First-principles data

[r2SCAN+rVV10] O(2×2)/Ru(0001) surface with hcp-site O at 1/4 ML coverage, C atom (in C8H20N2Si; bonded to 3 H and C; C-C 1.52 Å) of reacted SiH2(NHtBu)2 (split into C8H20N2Si (on O and Ru) and 2 × H (on Ru)), coverage 0.57 per nm² (remark: other products may be lower): d_min(C–H) = 1.09 Å, longest C–H bond length = 1.12 Å, vertical distance above the highest heavy atom of the adsorbate-free surface = 1.5 Å
[RPBE ΔSCF on r2SCAN+rVV10 geometries] bare CoSi2(111), ending in a Si-Co-Si trilayer, C atom (bonded to 3 H and C; one of 2 alike) of intact adsorbed iPrOH, coverage 0.91 per nm² (remark: not checked against measurements; the hole is probably overscreened in this small cell): core-level C 1s binding-energy shift (relative to C bonded to 3 H and C in gaseous iPrOH, a mean over 2 such atoms, after adding the adsorbate-free surface's work function) = 0.02 eV
[DFT (r2SCAN)] Mo [Im-3m], cleavage through a sheet of In on Mo sites in the (100) plane, 2.52 In per nm² or 1 per 4 primitive cells of the plane, neutral cell, cut between atomic planes 1.58 Å apart (remark: r2SCAN probably overstates the clean faces' magnetism): maximum local magnetic moment at a rigid opening of 2.2 Å = 0.78 μ_B, maximum local magnetic moment at large rigid separation = 0.94 μ_B
[r2SCAN+rVV10] bare, unpassivated (-111) surface of the monoclinic polymorph of HfO2, C atom (in C3H9OSi; bonded to 3 H and Si; C-Si 1.86 Å; one of 2 alike) of reacted SiMe3(OH) (split into C3H9OSi (on Hf) and H (on O)), coverage 0.76 per nm² (remark: other products may be lower): C–H bond length = 1.09 Å, vertical distance above the highest heavy atom of the adsorbate-free surface = 2.8 Å
[DFT-PBEsol] Ge(100)-(2×1), with one SH and one H on each dimer, and every SH on the same side of the row, band of the S-H stretch of weakly hydrogen-bonded SH bonded to Ge (the higher in wavenumber of 2 such; one mode per cell) at the reacting site after the step S-H* + Hf(NMe2)4 → S-Hf(NMe2)3* + HNMe2, 1.3 nm² cell (remark: not checked against measurements; the product may have lower forms; rough, from few k-points): IR intensity per cell summed over both in-plane directions = 300 km/mol
[DFT (r2SCAN)] wurtzite AlN, complex of a H interstitial defect and N-site C, charge +4, C1 symmetry, local vibrational mode: the highest of 4, mainly a stretch of C-H (remark: the structure may be metastable in r2SCAN): mode kinetic energy fraction on the defect H = 0.93, mode kinetic energy fraction on the defect C = 0.07, angle of the mode eigenvector to the crystallographic c axis at the defect's hydrogen atom = 82 degrees
[RPBE ΔSCF on r2SCAN+rVV10 geometries] clean (010) face of orthorhombic NiSi (Pnma, shortest axis b), N atom (bonded to 2 C and Ta; N-C 1.45 Å, N-Ta 1.94 Å; one of 2 alike) of intact adsorbed Ta(NMe2)5, coverage 0.44 per nm² (remark: its lab check passed, but had no case like this; the thin slab distorts; the surface is metastable, as it has a lower form; at best metastable, as a reacted form is lower; a charge-transfer final state, so the main line may lie higher): binding energy of the N 1s photoemission line (zero at the Fermi level, calibrated using one measured line) = 399.28 eV
[DFT (r2SCAN)] amorphous Ga-Zn oxide (Ga:Zn = 2:1), O atom (bonded to 2 Ga and 1 Zn; 2.78 Å from the defect) at an O vacancy holding two H (charge 0; as two H on metals; the missing O was bonded to 2 Ga and 1 Zn; nearest metals Ga at 2.0 Å, Zn at 2.0 Å, Ga at 2.3 Å, Ga at 3.2 Å and Ga at 3.2 Å) (remark: not checked against measurements; a learned potential made the glass; with the core hole its sign may differ): O 1s binding energy shift without final-state effects, relative to the O average in the defect-free film = -0.22 eV, initial-state ΔBE(O 1s) vs. the same atom without the defect = -0.05 eV
[r2SCAN molecular dynamics] WS2, PKA on the W sublattice, 2H polytype, bonded to 6 S, 150-atom cell at 0 K, at r2SCAN+rVV10's lattice, kicked about 3° off the line of one of its bonds, away from that neighbour, 42° from pointing at a bonded neighbour, 47° from the c axis, on a line that passes 1.3 Å from the S atom 3.8 Å ahead, one trajectory after a recoil of 20.6 eV: potential energy relative to the perfect crystal at 93.05 fs = 14.45 eV, potential energy relative to the perfect crystal at 142.19 fs = 14.38 eV, potential energy relative to the perfect crystal at 209.08 fs = 15.74 eV, potential energy relative to the perfect crystal at 316.09 fs = 14.90 eV, potential energy relative to the perfect crystal at 470.03 fs = 14.45 eV, potential energy relative to the perfect crystal at 708.54 fs = 12.65 eV
[optB88-vdW//rev-vdW-DF2] reaction Ir(EtCp)(cod)* → Ir(cyclo[C(CHCH3)CHCHCHCH])(cod)* + H* on Ir(111) precovered with 5.6 CO per nm², 1.61 nm² cell, cod: 1,5-cyclooctadiene (remark: the same calculation in rev-vdW-DF2 missed its lab check on clean surfaces' barriers; the barrier may be too high, as the path starts above the reactants' lowest state; only an estimate, as no saddle converged): activation barrier relative to the adsorbed reactant = 1.15 eV, ΔEa,app (covered − clean), with gas-phase reference states = 0.27 eV
[optB88-vdW on rev-vdW-DF2 geometries] bare (110)-oriented RuAl surface, ordered monolayer of the phosphonic acid C6H7O3P (R-PO(OH)2 → RPO3H* + ½ H2, R = phenyl), 3.99 molecules per nm², 2 per cell (remark: this kind of calculation missed its lab check; r2SCAN+rVV10's magnetism here may be an artefact; such changes were mostly too negative; noisy by about 0.05 eV): work function shift ΔΦ on coating = -1.67 eV
[DFT (r2SCAN)] α-Si3N4 [P31c], Gd on Si's site, on the 6c site with 4 N neighbours at a mean 1.74 Å: Bader charge on Gd for defect charge state q = -3 = 1.95 e
[RPBE] Cu at the Σ9 symmetric tilt boundary with GB plane (114) and tilt axis [1-10] in bcc W, one solute atom per 0.85 nm² (remark: the same calculation in r2SCAN missed its lab check): E_seg,min (from a bulk W substitutional site, negative if bound) = -1.02 eV
[r2SCAN+rVV10] cristobalite-like GeSe2 [I-42d], Ge-site Be: Bader charge on Be for defect charge state q = 0 = 1.63 e, Bader charge on Be for defect charge state q = -2 = 1.63 e
[RPBE on r2SCAN+rVV10 geometries] shorted metal-ferroelectric-metal structure of Pca2_1 ZrO2(001) with Ti-terminated TiN(111) as top and bottom electrodes, 8 cation planes thick, rock-salt TiN strained to fit the film, abrupt single-domain model, polarization counted from cubic fluorite, with 1/2 F added for each outermost cation at its top interface, at the top electrode (remark: the same calculation in r2SCAN+rVV10 missed its lab check; a band edge is near the Fermi level in r2SCAN+rVV10, so carriers may spill into the film; electrons in the film probably pin an interface's barrier; includes any change in the interface's bonding): change in the interfacial barrier EC − EF on ferroelectric switching (P away from minus toward the electrode) = -0.09 eV
[DD-r2SCAN + one-dimensional multiphonon theory with HSE06 coupling] diamond cubic Si, complex of a Fe interstitial defect and In on a lattice site, net spin 4 μB at charge +1 and 3 μB at charge 0 (remark: from an extrapolated curve; such values missed their lab check badly, and real capture can be far faster): direct nonradiative multiphonon hole capture cross section at T = 300 K, initial charge state 0 = 6e-16 cm²
[r2SCAN-D4//rev-vdW-DF2] gaseous TiC10H24N2O4 in the saturated vapor over solid Ti2(dmae)4(C2H4O2)2 (C2H4O2 has SMILES [O-]CC[O-]), molecular crystal, space group P-1, 1 formula unit per primitive cell (remark: the same calculation in rev-vdW-DF2 missed its lab check on differences between like compounds; melting and decomposition are ignored; this method overstates metal-organics' vapor pressures, on average over tenfold): mole fraction at T(P_vap = 1 Torr) = 0.87
[DFT-PBEsol] one Nb adatom at the triangular-microfaceted B step of the Zn(0001) surface (remark: the same calculation in r2SCAN+rVV10 missed its lab check on barriers): terrace migration energy for hopping, upper terrace = 0.958 eV
[optB88-vdW//rev-vdW-DF2] reaction cyclo[CH2CH2CH2CHCHCH]* → chd* + H* on Mo/Si-terminated tetragonal MoSi2(110), chd: 1,3-cyclohexadiene (remark: the same calculation in rev-vdW-DF2 missed its lab check): activation barrier relative to the adsorbed reactant = 0.47 eV
[hybrid DFT (HSE06)] rhombohedral LaAlO3, Sb(i) migration, path: the lowest for long-range travel, charge +3 (remark: rough, as the host's stress is far from linear; a rival form or path lies close; an unconfirmed saddle; not checked against measurements): lowest principal value of the migration dipole tensor, P_saddle − ⟨P_ground⟩ with the ground state averaged over its orientations (positive when it dilates the lattice) = 2.2 eV, second-largest eigenvalue of the migration dipole tensor P_sad − ⟨Pgs⟩, ground state averaged over its orientations, positive sign for dilation = 7.1 eV, maximum eigenvalue of the elastic dipole difference P_saddle − ⟨Pgs⟩, with ⟨ ⟩ the average over orientations (positive = expansive) = 13.9 eV
[ωB97M-V//r2SCAN+rVV10] diamond(100)-2×1 with two H per surface dimer, one on each atom, etch step (*C)CH3 + H(g) → *C• + CH4(g) (H• breaking the last C-C back bond; once the site has reacted with 2 H2), 1.01 nm² cell (remark: r2SCAN+rVV10 missed its lab check on barriers; semilocal DFT tends to lower or remove radicals' barriers): activation energy from the adsorbed state = 0.69 eV, ETS relative to the separated reactants = 0.73 eV, activation energy of the reverse reaction, measured from the adsorbed products = 4.57 eV, overall activation energy with desorption included, taken as the largest climb from any state to a later one = 0.73 eV
[PBE0-D3(BJ)/SMD//B3LYP-D4] the aqueous cleavage of the Si-N bond of SiF2-NH in the ring SiF2NH(SiH2NH)3 (a cluster model of silicon nitride) by HF with H3O⁺, 3 further explicit waters, etchant at 1 mol/L, its parts already together, associative path (remark: this method missed its lab check; in ωB97M-V/SMD it lies below a neighboring minimum, so is no barrier from that side): G_rel of the 2nd TS (H transfer, 25 °C, reference: reactants at infinite separation) = -6.1 kJ/mol
[HSE06 ΔSCF on r2SCAN geometries] HfSiO4 [I4_1/amd], Hf-site Sc, charge -1, atom: O with 1 Si at 1.61 Å, 1 Sc at 2.13 Å and 1 Hf at 2.21 Å, 2.1 Å from the defect (remark: such values missed their lab check): ΔEB(O 1s) relative to the perfect crystal = -0.68 eV
[ωB97M-V/SMD//B3LYP-D4] the aqueous cleavage of the Hf-O bond of Hf(OH)3-OHf(OH)3 (a cluster model of HfO2) by water, 4 further explicit waters, in pure water, hydrolysis (remark: this method missed its lab check; the change with temperature is unreliable; the metal has fewer neighbors than in many solids, so may react far more easily than its film; the metal may hold too few waters; ωB97M-V's barriers on metals are below measured ones; forms with a further bridge, which can be much lower, were left out): overall free-energy barrier ΔG‡ (80 °C, largest climb from the reactants or any earlier minimum) = 57.7 kJ/mol, log10(k_Eyring/s⁻¹) per bond at 80 °C in pure water = 4.3, overall free-energy barrier ΔG‡ (160 °C, largest climb from the reactants or any earlier minimum) = 59.0 kJ/mol, log10(k_Eyring/s⁻¹) per bond at 160 °C in pure water = 5.8
[r2SCAN on HSE06 geometries] zinc-blende Si0.5Ge0.5 [F-43m], Co interstitial defect, an ordered alloy, charge +1, spin 1, about Td symmetry, nucleus: Si with 4 Ge at 2.40 Å, 4.61 Å from the atom with the most spin, mean of 12 alike (remark: the isotropic part lacks core polarization): A_iso(²⁹Si) = -4.53 MHz, ²⁹Si dipolar hyperfine coupling T (A∥ = a_iso + 2T) = -0.70 MHz
[rev-vdW-DF2] (101) surface of α-cristobalite SiO2 with 4.9 Q³ silanols/nm², band of the Hf-O stretch of O bonded to C and Hf (mixed with the bend of OH bonded to Hf and Si; one mode per cell) at the reacting site after the step O-HfCl3* + MeOH → O-HfCl2(OMe)* + HCl (earlier: HfCl4 binds at O-H and loses Cl as HCl), 1.6 nm² cell (remark: the product may have lower forms): average length of the stretching bonds = 1.944 Å
[HSE06 on r2SCAN+rVV10 geometries] wurtzite AlN alloyed with Mg and Hf at 16.7% and 16.7% of the cation sites, respectively, (0001) film at 0% biaxial strain, one quasi-random Al32Mg8Hf8N48 cell, uniform polarization reversal through the layered hexagonal structure: calculated electronic band gap (at the transition state) = 1.92 eV
[r2SCAN on HSE06 geometries] sapphire (Al2O3), complex of Al-site Zr and O-site N, charge -1, spin 1/2, about C1 symmetry, nucleus: O with 3 Al at 1.80 to 1.95 Å and 1 Zr at 2.09 Å, 2.09 Å from the atom with the most spin (remark: in a test radical the isotropic part was over 25% off the all-electron value): isotropic part of the ¹⁷O hyperfine tensor = -6.04 MHz, anisotropic ¹⁷O hyperfine coupling constant b (A∥ = a + 2b) = -6.54 MHz
[r2SCAN+rVV10] silicon oxycarbide (amorphous, 9 at% C, 0 at% H, model formula Si42C10O64), reaction Si-O + H2S → Si-SH + H-O of one molecule with one Si-O bond, at one 1.68 Å bond picked for a low transition state, with the attacked Si bonded to 3 O and 1 C, and the leaving O to 2 Si at an angle of 125° to the bond (remark: not checked against measurements; the glass is a bond-switching model): insertion energy of the intact molecule from the gas phase to a site beside the bond in the empty glass = -0.49 eV
[ωB97X-D3(BJ)] the gas-phase ligand exchange BBr3 + TiCl4 → BBr2Cl + TiBrCl3: reacting B-Br bond length in reactant 1 = 1.89 Å, Mayer's bond order for the reacting boron-bromine bond in the first-listed reactant = 1.38, B Hirshfeld charge (first reactant) = 0.09 e, r(Ti-Cl) for the reacting bond of reactant 2 = 2.16 Å, Mayer bond order in reactant 2 of the Ti–Cl bond involved in the reaction = 1.20, net atomic charge of Ti in the second reactant from Hirshfeld analysis = 0.42 e
[ωB97M-V//r2SCAN+rVV10] otherwise uncovered (110) surface of AlAs, reaction Ga(C2H5)2* → GaC2H5* + H* + C2H4(g) (β-hydride elimination; the group's β H atom goes to a surface Al atom that is three or more bonds from its site) at two bonded surface atoms (Al-H and As-Ga(C2H5)2), 1.36 nm² cell (remark: not checked against measurements): reaction energy with products at infinite separation = 1.44 eV, ΔEr to the adsorbed product state, prior to desorption = 0.79 eV, E_des of the gaseous product = 0.65 eV
[DFT (r2SCAN)] amorphous In-Zn oxide (In:Zn = 1:5), O atom (bonded to 4 Zn; 2.75 Å from the defect) at an O vacancy (charge +2; the missing O was bonded to 2 In and 2 Zn; nearest metals Zn at 2.3 Å, Zn at 2.4 Å, In at 2.4 Å, In at 2.7 Å and Zn at 2.9 Å) (remark: not checked against measurements; a learned potential made the glass; without the cell's charged background, about 0.2 eV higher per unit of positive charge; with the core hole its sign may differ): O 1s binding energy shift without final-state effects, relative to the O average in the defect-free film = 0.39 eV, initial-state ΔBE(O 1s) vs. the same atom without the defect = 0.51 eV